{"compound": "Na3Cd2IrO6", "space_group": "C2/m", "method": "r²SCAN", "field gradient Vzz (Ir) [×10²¹ V/m²]": 14.6, "field gradient's asymmetry (Ir)": 0.06, "quadrupole coupling size (Ir) [MHz]": 288, "highest NQR line (Ir) [MHz]": 144}